Computed values

| Compound | Case | Functional | Remark | Result |
|---|---|---|---|---|
| HfN(100) + 1.2 F/nm² (adsorbed on the bare surface) | reaction 1/2 F2(g) → F(surface), cell area 0.81 nm² | RPBE//r2SCAN+rVV10 | not checked against measurements | cumulative average reaction energy up to this coverage, starting from zero -5.01 eV |
| hydroxylated MgO(111), with 13.1 bridging OH per nm², after replacing 6.6 OH per nm² by F | reaction OH(surface) + 1/2 F2(g) → F(surface) + 1/2 O2(g) + 1/2 H2(g), 0.92 nm² cell | rev-vdW-DF2//r2SCAN+rVV10 | not checked against measurements | cumulative average reaction energy up to this coverage, starting from zero -1.10 eV |
| bare Al(100) following nitrogen adsorption, 9.4 × 10¹⁴ cm⁻² N added | reaction NH3(g) → N(surface) + 3/2 H2(g), cell area 1.27 nm² | rev-vdW-DF2//r2SCAN+rVV10 | r2SCAN+rVV10 missed its lab check; a rebuilt layer, which a real surface needn't reach | cumulative average reaction energy up to this coverage, starting from zero -1.17 eV |
| AlN(0001), with three F for every four top Al atoms, after replacing 3.0 N per nm² by 3 F each | reaction N(surface) + 3 HF(g) → 3 F(surface) + NH3(g), 1.00 nm² cell | r2SCAN+rVV10 | not checked against measurements; a rebuilt layer, which a real surface needn't reach; the polar slab has an unscreened field | cumulative average reaction energy up to this coverage, starting from zero -4.83 eV; average reaction energy from 2.0 per nm² to this coverage -5.08 eV |